LDA gives SnSTe [Pm, monoclinic] (ordered Pm structure with 43% unlike-atom pairs) (remark: doubtful: it includes the strain energy of another functional's geometry) an energy difference ΔE with respect to the Aem2 ordered configuration of -39.16 meV atom⁻¹.